Calculated properties

Compound; Space group; Theory; Result
RuCoSrSi2; I-4m2; DFT-r2SCAN; "4d-projected local density of states at the Fermi level per eV per strontium atom 0.34; 3d-projected local density of states at the Fermi level per eV per cobalt atom 0.54; 4d-projected local density of states at the Fermi level per eV per ruthenium atom 0.54; 3p-projected local density of states at the Fermi level per eV per silicon atom 0.27"
Ca3Cm2Sb3O14; P-1; DFT-r2SCAN; "3d-projected local density of states at the Fermi level per eV per calcium atom 0.005; curium 6d projected DOS at the Fermi energy per eV per curium atom 0.007; curium 5f projected DOS at the Fermi energy per eV per curium atom 0.27; 5s-projected local density of states at the Fermi level per eV per antimony atom 0.00; 5p-projected local density of states at the Fermi level per eV per antimony atom 0.002; 2p-projected local density of states at the Fermi level per eV per oxygen atom 0.034"
Rh4Si3As; Pm; DFT-r2SCAN; "4d-projected local density of states at the Fermi level per eV per rhodium atom 0.21; 3p-projected local density of states at the Fermi level per eV per silicon atom 0.12; 4s-projected local density of states at the Fermi level per eV per arsenic atom 0.020; 4p-projected local density of states at the Fermi level per eV per arsenic atom 0.12"
Ti3Mg; P-6m2; DFT-r2SCAN; 3d-projected local density of states at the Fermi level per eV per titanium atom 0.91
AgPdBa2Sb2; P-6m2; r²SCAN+rVV10; "5d-projected local density of states at the Fermi level per eV per barium atom 0.13; 4d-projected local density of states at the Fermi level per eV per palladium atom 0.24; 4d-projected local density of states at the Fermi level per eV per silver atom 0.061; 5s-projected local density of states at the Fermi level per eV per antimony atom 0.012; 5p-projected local density of states at the Fermi level per eV per antimony atom 0.37"
CrMo5Nb6; Immm; DFT-r2SCAN; "4d-projected local density of states at the Fermi level per eV per niobium atom 0.44; 4d-projected local density of states at the Fermi level per eV per molybdenum atom 0.53; 3d-projected local density of states at the Fermi level per eV per chromium atom 0.81"
Ta3C2; P-3m1; DFT-r2SCAN; "5d-projected local density of states at the Fermi level per eV per tantalum atom 0.38; 2p-projected local density of states at the Fermi level per eV per carbon atom 0.065"
HfPd5In2; I4/mmm; DFT-r2SCAN; "5d-projected local density of states at the Fermi level per eV per hafnium atom 0.25; 4d-projected local density of states at the Fermi level per eV per palladium atom 0.12; 5s-projected local density of states at the Fermi level per eV per indium atom 0.032; 5p-projected local density of states at the Fermi level per eV per indium atom 0.28"
Ag2La3N; Cmmm; DFT-r2SCAN; "5d-projected local density of states at the Fermi level per eV per lanthanum atom 0.83; 4f-projected local density of states at the Fermi level per eV per lanthanum atom 0.094; 4d-projected local density of states at the Fermi level per eV per silver atom 0.036; 2p-projected local density of states at the Fermi level per eV per nitrogen atom 0.072"
Mg4NiRh; I422; DFT-r2SCAN; "3d-projected local density of states at the Fermi level per eV per nickel atom 0.45; 4d-projected local density of states at the Fermi level per eV per rhodium atom 0.30"
BiAlGa; P-1; DFT-r2SCAN; "4s-projected local density of states at the Fermi level per eV per gallium atom 0.11; 4p-projected local density of states at the Fermi level per eV per gallium atom 0.26; 3p-projected local density of states at the Fermi level per eV per aluminum atom 0.23; 6s-projected local density of states at the Fermi level per eV per bismuth atom 0.052; 6p-projected local density of states at the Fermi level per eV per bismuth atom 0.35"
WRhPd; Cmcm; DFT-r2SCAN; "5d-projected local density of states at the Fermi level per eV per tungsten atom 0.75; 4d-projected local density of states at the Fermi level per eV per rhodium atom 0.42; 4d-projected local density of states at the Fermi level per eV per palladium atom 0.34"
GaIn2Y2; C2/m; DFT-r2SCAN; "4d-projected local density of states at the Fermi level per eV per yttrium atom 1.04; 5s-projected local density of states at the Fermi level per eV per indium atom 0.024; 5p-projected local density of states at the Fermi level per eV per indium atom 0.32; 4s-projected local density of states at the Fermi level per eV per gallium atom 0.027; 4p-projected local density of states at the Fermi level per eV per gallium atom 0.19"
Zn3Ag; Cmcm; DFT-r2SCAN; "4d-projected local density of states at the Fermi level per eV per silver atom 0.030; 3d-projected local density of states at the Fermi level per eV per zinc atom 0.004"
Fe2Ni5; C2/c; DFT-r2SCAN; "3d-projected local density of states at the Fermi level per eV per iron atom 0.67; 3d-projected local density of states at the Fermi level per eV per nickel atom 0.81"
RhNiScGe3; I4/mmm; DFT-r2SCAN; "3d-projected local density of states at the Fermi level per eV per scandium atom 0.79; 3d-projected local density of states at the Fermi level per eV per nickel atom 0.26; 4d-projected local density of states at the Fermi level per eV per rhodium atom 0.33; 4s-projected local density of states at the Fermi level per eV per germanium atom 0.036; 4p-projected local density of states at the Fermi level per eV per germanium atom 0.21"